Computed values

unimolecular rate theory on CCSD(T)//PBE0-D3(BJ) gives gaseous Al(CH3CH(CH2)CH3)2(CH3O) (10 Pa partial pressure, N$_{2}$ buffer gas at 100 Pa) (remark: the same calculation in ωB97M-V missed its lab check on main-group rates) a common logarithm of the total one-step unimolecular decomposition rate constant, in s⁻¹, at 100 °C of -10.5, a common logarithm of the total one-step unimolecular decomposition rate constant, in s⁻¹, at 200 °C of -5.5, a common logarithm of the total one-step unimolecular decomposition rate constant, in s⁻¹, at 300 °C of -2.3, a common logarithm of the total one-step unimolecular decomposition rate constant, in s⁻¹, at 400 °C of 0.0 and a T$_{dec}$ (total one-step unimolecular decomposition rate = 0.01 s⁻¹) of 310 °C.